Computed values

[r2SCAN with HSE06 band edges] AgZn₃GaS₅ (P1, #1), antisite gallium on the zinc sublattice (Ga_Zn), 1a (0.5, 0.34, 1.0), allowed μ_i giving the lowest defect ΔH_f (remark: further charges may be stable): E_f(q = +1, E_F = E_VBM) = -1.29 eV, E_f(q = -1, E_F = E_VBM) = 4.30 eV
[r2SCAN with HSE06 band edges] SrCa₃Hf₄O₁₂ (Pm, #6), antisite calcium on the strontium sublattice (Ca_Sr), optimal growth conditions for forming the defect: E_f(q = 0, E_F = E_VBM) = -0.05 eV
[r2SCAN with HSE06 band edges] moganite (SiO2) (C2/c), F on O's site, site 8f at 0.11 0.16 0.93, in the growth that favours it most (remark: further charges may be stable): E_f(q = +1, E_F = E_VBM) = -2.85 eV, E_f(q = 0, E_F = E_VBM) = 2.44 eV, E_f(q = -1, E_F = E_VBM) = 7.62 eV
[r2SCAN with HSE06 band edges] Y₃AlO₆ (Cmc2₁, #36), yttrium-site vacancy (V_Y), 8b site (0.19, 0.39, 0.04), under growth conditions most favorable to the defect: E_f(q = -3, E_F = E_VBM) = 10.60 eV
[r2SCAN with HSE06 band edges] Al5As3S3 (Pmm2), As on Al's site, site 1a at 0 0 0, in the growth that favours it most (remark: further charges may be stable): E_f(q = +2, E_F = E_VBM) = 0.06 eV, E_f(q = +1, E_F = E_VBM) = 0.53 eV, E_f(q = 0, E_F = E_VBM) = 1.57 eV
[r2SCAN with HSE06 band edges] SrZnAsF (P4/nmm), F on As's site, in the growth that favours it most (remark: further charges may be stable): E_f(q = +2, E_F = E_VBM) = 1.47 eV, E_f(q = +1, E_F = E_VBM) = 1.92 eV, E_f(q = 0, E_F = E_VBM) = 1.84 eV
[r2SCAN+rVV10 with HSE06 band edges] Sr₂SnS₄ (Ama2, #40), hydrogen interstitial (Hᵢ), optimal growth conditions for forming the defect: E_f(q = +1, E_F = E_VBM) = -0.54 eV, E_f(q = 0, E_F = E_VBM) = 2.16 eV, E_f(q = -1, E_F = E_VBM) = 4.34 eV
[r2SCAN with HSE06 band edges] Ba2SrO3 (Immm), La on Sr's site, in the growth that favours it most (remark: further charges may be stable): E_f(q = +1, E_F = E_VBM) = -3.48 eV, E_f(q = 0, E_F = E_VBM) = 0.06 eV
[r2SCAN with HSE06 band edges] RuGa3 (P42/mnm), interstitial H, in the growth that favours it most: E_f(q = +1, E_F = E_VBM) = 0.68 eV, E_f(q = -1, E_F = E_VBM) = 1.95 eV
[r2SCAN with HSE06 band edges] Y₂ZnO₄ (C2/m, #12), magnesium on the yttrium site (Mg_Y), 4i site at (0.11, 0, 0.45), under the growth conditions most favorable for the defect: E_f(q = +1, E_F = E_VBM) = 0.90 eV, E_f(q = 0, E_F = E_VBM) = 1.81 eV, E_f(q = -1, E_F = E_VBM) = 3.00 eV
[r2SCAN with HSE06 band edges] MgSb2O4 (P42/mbc), Cl on O's site, site 8h at 0.13 0.4 0, in the growth that favours it most (remark: further charges may be stable): E_f(q = +1, E_F = E_VBM) = -0.93 eV, E_f(q = -1, E_F = E_VBM) = 5.10 eV
[r2SCAN with HSE06 band edges] Ag2SeO3 (P21/c), F on O's site, site 4e at 0.31 0.22 0.81, in equilibrium with the phases into which the crystal would decompose: E_f(q = +1, E_F = E_VBM) = -0.89 eV, E_f(q = 0, E_F = E_VBM) = 1.21 eV, E_f(q = -1, E_F = E_VBM) = 3.36 eV
[r2SCAN with HSE06 band edges] Ca3Ga2P4 (C2/c), Ga on Ca's site, site 4e at 0 0.1 0.25, in the growth that favours it most (remark: further charges may be stable): E_f(q = +1, E_F = E_VBM) = 1.36 eV, E_f(q = 0, E_F = E_VBM) = 1.87 eV, E_f(q = -1, E_F = E_VBM) = 2.50 eV
[r2SCAN+rVV10 with HSE06 band edges] In2AsP (P-4m2), P on In's site, in the growth that favours it most: E_f(q = +2, E_F = E_VBM) = 0.53 eV, E_f(q = +1, E_F = E_VBM) = 1.17 eV, E_f(q = 0, E_F = E_VBM) = 1.98 eV, E_f(q = -1, E_F = E_VBM) = 3.46 eV
[r2SCAN with HSE06 band edges] Cu₂HfSe₃ (C2/m, #12), magnesium on the copper site (Mg_Cu), 4i site at (0.04, 0, 0.16), under the growth conditions most favorable for the defect: E_f(q = +1, E_F = E_VBM) = 0.47 eV, E_f(q = 0, E_F = E_VBM) = 1.68 eV
[r2SCAN with HSE06 band edges] Bi3(TeO6)(BO3) (P63), B vacancy, in the growth that favours it most: E_f(q = -3, E_F = E_VBM) = 7.77 eV